Within derived from the RPA on the volume (on r2SCAN's orbitals), Co<sub>3</sub>NiU<sub>4</sub> (Pmm2, no. 25) is found to have a RPA mass density of 14.62 g cm⁻³.

Within derived from the RPA on the volume (on r2SCAN's orbitals), CdHfLi<sub>2</sub>MgO<sub>5</sub> (Cm, no. 8) is found to have a RPA mass density of 6.51 g cm⁻³.

Within derived from the RPA on the volume (on r2SCAN's orbitals), Co<sub>13</sub>Fe<sub>2</sub> (P-1, no. 2) is found to have a RPA mass density of 8.72 g cm⁻³.

Within derived from the RPA on the volume (on r2SCAN's orbitals), CMgN<sub>2</sub> (Pnma, no. 62) is found to have a RPA mass density of 2.54 g cm⁻³.